{"compound": "orthorhombic MnZn2Te3", "space_group": "Imm2", "method": "MACE-MPA-0 (machine-learned potential)", "remark": "not the ground state", "volume [Å^3/atom]": 30.8}
{"compound": "monoclinic ZrCo2P12", "space_group": "C2/c", "method": "DFT-PBE", "net magnetic moment μ [Bohr magnetons per atom]": 0.00}
{"compound": "orthorhombic Pb2Hg2SeSTe2", "space_group": "Pmm2", "method": "mBJ", "calculated E_g^dir [eV]": 0.858}
{"compound": "LiSiNO", "space_group": "Pca21", "system": "-3.6% uniaxial strain along [010]", "method": "HSE06@PBE", "calculated bandgap [eV]": 7.05}